Computed values

| Crystal | Case | Method | Remark | Result |
|---|---|---|---|---|
| hydroxylated monoclinic HfO2(-111) surface (2.3 terminal OH/nm², 2.3 bridging OH/nm²) | O atom (in COS; bonded to C, and to Hf of the surface; accepting an H bond from O) of reacted COS (turned into CHO2S (with OH from the slab, on Hf)), θ = 0.76 nm⁻² | PBEsol ΔSCF on r²SCAN+rVV10 geometries | its lab check passed, but had no case like this; other products may be lower | binding energy E_b of the oxygen 1s level with respect to the vacuum level of the surface without adsorbates (calibrated to one measured line) 537.52 eV; O 1s binding energy shift relative to the substrate peak 2.17 eV |
| amorphous SiO2 surface carrying 4.1 × 10¹⁴ OH/cm² | band of the symmetric C-H stretch of CH2 bonded to C and N (one mode per cell) at the reacting site after the step (O)2Hf(NEtMe)2* + H2O → (O)2Hf(NEtMe)(OH)* + HNEtMe (earlier: Hf(NEtMe)4 binds at O-H and loses NEtMe as HNEtMe, then the grafted group loses NEtMe as HNEtMe to another O-H), lateral cell size 1.5 nm² | rev-vdW-DF2 | not checked against measurements; one small patch, and a learned potential made the glass; the product may have lower forms | surface-normal component of the infrared intensity per cell 11 km/mol |
| gaseous GeH3(OH) | name: hydroxygermane | G0W0@ωB97X-D3(BJ)//ωB97X-D3(BJ) | - | binding energy of occupied level 1, counted from the highest, with levels of like energy grouped 11.4 eV; binding energy of occupied level 2, counted from the highest, with levels of like energy grouped 12.2 eV; binding energy of occupied level 3, counted from the highest, with levels of like energy grouped 13.3 eV; binding energy of occupied level 4, counted from the highest, with levels of like energy grouped 13.4 eV; binding energy of occupied level 5, counted from the highest, with levels of like energy grouped 16.2 eV; binding energy of occupied level 6, counted from the highest, with levels of like energy grouped 19.3 eV |
| In-Zn-O in the amorphous phase (In:Zn at. ratio 2:1) | O atom (bonded to 3 In and 2 Zn; to 2 In and 2 Zn without the defect; 3.27 Å from the defect) at an O vacancy (charge +2; the missing O was bonded to 2 In and 1 Zn; nearest metals In at 2.1 Å, Zn at 2.4 Å, In at 3.0 Å, Zn at 3.0 Å and In at 3.2 Å) | HSE06 on r²SCAN geometries | such values missed their lab check; a learned potential made the glass; includes a lasting rearrangement of the glass | electric quadrupole coupling constant C_Q of the O-17 nucleus 1.60 MHz |